First-principles data

Co2TiGe [P4/mmm, no. 123] | SOGGA | mean density of states in a window of roughly ±0.4 eV centred on E_F 0.936 states/eV per atom
CrRbSe2O8 [P-3, no. 147], lattice parameters set to RbCrS2O8 values | HSE06 hybrid DFT | maximum spin magnetic moment on a single atom 2.850 μB
MgGe3S2Se2 [R-3m] | DFT-LDA (remark: doubtful: it includes the strain energy of another functional's geometry) | enthalpy of formation -0.52 eV/atom
Sn2Ni2Au7Sb [P-3m1, no. 164], 12 GPa | DFT (PBEsol) | mean density of states in a window of roughly ±0.4 eV centred on E_F 0.385 states/eV per atom
CrMn2Pd [Fm-3m] | r2SCAN meta-GGA (remark: doubtful: the cell is unstable against strain in DFT) | arithmetic mean of the Voigt and Reuss shear moduli 39.88 GPa | VRH Young's modulus 106.8 GPa | c11 133.4 GPa | c12 99.68 GPa | c44 70.11 GPa | Poisson's ratio (Voigt–Reuss–Hill average) 0.339
Nb4Cu3Rh [Pmmm] | r2SCAN+rVV10 | mean density of states in a window of roughly ±0.2 eV centred on E_F 0.742 states/eV per atom
CuBC4N4 [P-43m, no. 215], under biaxial strain of +2% in the (110) plane | TM | strain energy per atom 1.438 meV atom⁻¹ | average in-plane stress (tensile positive) 0.864 GPa
FeN3O3Br [P63mc] | HSE06+D3 | mean atomic volume 18.4 Å³ per atom
Ga2ZnSSe3 [P1, no. 1] | DFT (PBEsol) | enthalpy of formation -0.65 eV/atom
Ga2Al4N3P3 [Cm], +2% biaxial strain in the (100) plane | PBEsol+D3 | calculated lowest direct bandgap 0.412 eV
KLaNbTiO6 [F-43m] | DFT (PBEsol) | mean density of states in a window of roughly ±0.2 eV centred on E_F 0.209 states/eV per atom
AlIn3GaN5 [R3m, no. 160], -0.75% uniaxial strain parallel to [11-20] | DFT (PBEsol) | mean atomic volume 13.6 Å³ per atom